Computed values

Ag8SeTe3 (P1), neutral Ag vacancy (next to 3 Ag, 1 Se and 3 Te), 24-atom cell, from the pure elements by PET-MAD-S 1.6 (machine-learned potential) → E$_{form}$ 0.23 eV
Al$_2$BaSn$_2$ (P4/nmm, tetragonal), (100)-oriented surface, thickness t = 10.1 Å by rev-vdW-DF2 → electronic DOS in a window of about ±0.2 eV centered on the Fermi energy 0.388 states/eV per atom
CaRh$_4$Sn$_2$Y (P-6m2, hexagonal), (11-20)-oriented surface, thickness t = 6.7 Å by r2SCAN+SOC → work function 3.81 eV
CoGaMnRu (F-43m, cubic), neutral ruthenium on the cobalt site (Ru$_{Co}$), 32-atom simulation cell, with respect to the elemental phases by PET-OMat-S (machine-learned potential) → E$_{form}$ -0.05 eV
HfSbS4, P substituting for S (next to 2 Hf and 1 Sb) in a sheet, 1 in 24 by HSEsol → electronic DOS in a window of about ±0.4 eV centered on the Fermi energy 0.176 states/eV per atom
BaGe$_3$Zn (I4mm, tetragonal), gold substitutional on zinc (Au$_{Zn}$), 1 in every 5 substituted by WC (remark: doubtful: it includes the strain energy of another functional's geometry) → energy of substitution -0.51 eV
AsI$_6$Li$_2$Tl (R-3, rhombohedral) by MS0 → computed direct gap E$_g$,dir 2.260 eV
Mn6Co6WGe5 (Cm), close pair by HSE06 hybrid DFT → electronic DOS in a window of about ±0.4 eV centered on the Fermi energy 0.294 states/eV per atom, spin polarization around the Fermi energy -15.56 %, total spin magnetic moment of the cell 53.81 Bohr magnetons, highest spin moment of any atom 3.794 Bohr magnetons
Ca2NI (P63/mmc), neutral I vacancy, 32-atom cell by r2SCAN+D3(BJ) → total spin magnetic moment of the cell 0.999 Bohr magnetons, highest spin moment of any atom 0.021 Bohr magnetons
InSnZr$_2$ (P4/mmm, tetragonal), neutral tin on the indium site (Sn$_{In}$), 32-atom simulation cell, with respect to the elemental phases by DFT-LDA (remark: doubtful: it includes the strain energy of another functional's geometry) → E$_{form}$ -0.12 eV
V2AlF9 (P-3m1) by HISS (remark: doubtful) → computed largest E$_g$ near the Fermi energy 4.521 eV
Hf2MnIr2NiAl2 (P-4m2) by HSE06 hybrid DFT → volume 14.7 Å³/atom
CoPd$_7$ (Fm-3m, cubic) by r2SCAN meta-GGA → length of lattice vector a 7.767 Å
N$_5$Ti$_2$V$_2$Zr (I4/mmm, tetragonal) by PET-OMat-S (machine-learned potential) (remark: without LO-TO splitting) → highest phonon wavenumber at q = 0 (without LO–TO splitting) 612 cm⁻¹
Al3GaGe2O10 (Cm) by r2SCAN meta-GGA → m$_e$* 0.39 m0
In$_2$IrRh (Fm-3m, cubic), (110)-oriented surface, thickness t = 4.5 Å by r2SCAN+SOC → work function 4.64 eV
Ba$_2$Ir$_3$O$_9$ (I23, cubic) by PBEsol+U → electronic DOS in a window of about ±0.4 eV centered on the Fermi energy 0.549 states/eV per atom
AlAu$_5$Mn (P4/mmm, tetragonal), neutral manganese vacancy (V$_{Mn}$), supercell of 28 atoms by DFT (PBEsol) → electronic DOS in a window of about ±0.4 eV centered on the Fermi energy 0.369 states/eV per atom, spin polarization around the Fermi energy -7.66 %, total spin magnetic moment of the cell 4.534 Bohr magnetons, highest spin moment of any atom 4.246 Bohr magnetons
OTa (Pm-3m, cubic), (110)-oriented surface, thickness t = 9.9 Å by r2SCAN-L → electronic DOS in a window of about ±0.2 eV centered on the Fermi energy 0.550 states/eV per atom
Ag$_2$GeSTe$_2$ (Cmc2$_1$, orthorhombic), (010)-oriented surface, thickness t = 10.9 Å by TM (remark: doubtful: it includes the strain energy of another functional's geometry) → surface energy 0.22 J/m²
CuPt$_6$W (P4/mmm, tetragonal), gallium substitutional on platinum (Ga$_{Pt}$) (next to 4 Cu and 8 Pt), 1 in every 24 substituted by DFT (PBEsol) → energy of substitution -1.13 eV
AuCu$_4$Rh (F-43m, cubic), neutral copper vacancy (V$_{Cu}$), supercell of 24 atoms by r2SCAN meta-GGA → mean radial shift ⟨Δr⟩ of the defect's first neighbours (negative if inward) -0.142 Å, maximum host-atom displacement Δr$_{max}$ 0.178 Å
Cl$_6$Cr$_2$In (P-31m, trigonal), (10-11)-oriented surface, thickness t = 12.7 Å by r2SCAN meta-GGA → electronic DOS in a window of about ±0.2 eV centered on the Fermi energy 0.200 states/eV per atom, spin polarization around the Fermi energy 100 %, highest spin moment of any atom 3.522 Bohr magnetons
Hf$_3$NiSi$_3$ (C2/m, monoclinic), iron substitutional on nickel (Fe$_{Ni}$), 1 in every 6 substituted by r2SCAN meta-GGA → energy of substitution 1.02 eV
Bi$_3$SbSeTe$_5$ (Pm, monoclinic) by r2SCAN+D3(BJ) → E$_{onset}$ (α = 10 μm⁻¹) 1.215 eV, power reflection coefficient at 589 nm 62.44 %, n at 589 nm 5.968, imaginary part of the refractive index at 589 nm 3.873, n at 193 nm 1.102, imaginary part of the refractive index at 193 nm 1.063
La$_4$SbSe$_3$ (Pmmm, orthorhombic) by DFT (PBEsol) → electronic DOS in a window of about ±0.4 eV centered on the Fermi energy 0.547 states/eV per atom
Ti5WCo4 (P4/mmm), (110) surface, 6.4 Å film by r2SCAN meta-GGA → average nearest-neighbor distance ⟨d$_{NN}$⟩ 2.492 Å, film thickness (nucleus to nucleus) 4.442 Å, shortest interatomic contact 2.368 Å
As$_2$In$_3$Sb (Cmc2$_1$, orthorhombic), (110)-oriented surface, thickness t = 13.0 Å by DFT (PBEsol) → surface energy 0.43 J/m²
Cu$_4$Ni$_2$Pt (P-1, triclinic) by r2SCAN meta-GGA → E$_f$ -0.03 eV/atom
Al$_4$CaNi$_2$Sc (Amm2, orthorhombic), (010)-oriented surface, thickness t = 6.0 Å by HSE06 hybrid DFT → computed E$_g$ 0.00 eV
Au$_2$Pt$_7$ (P-31m, trigonal) by PET-MAD-S 1.6 (machine-learned potential) → elastic stiffness c44 26.86 GPa, ν$_H$ 0.416, v$_L$ (polycrystal) 3.469 km s⁻¹, S-wave velocity of the polycrystalline material 1.316 km s⁻¹, Debye temperature Θ$_D$ from the average sound velocity 176.9 K
CaF2-type NiSi$_2$, (311)-oriented surface, thickness t = 19.5 Å by HSE06 hybrid DFT (remark: doubtful: it includes the strain energy of another functional's geometry) → surface energy 1.32 J/m²